- HfZr<sub>3</sub>S<sub>6</sub>Se<sub>2</sub> (P2/m): optB88-vdW (remark: doubtful: it includes the strain energy of another functional's geometry) ΔE<sub>f</sub> -1.82 eV/atom
- MgTi5N6 (C2/m): DFT-r2SCAN ΔE<sub>f</sub> -1.84 eV/atom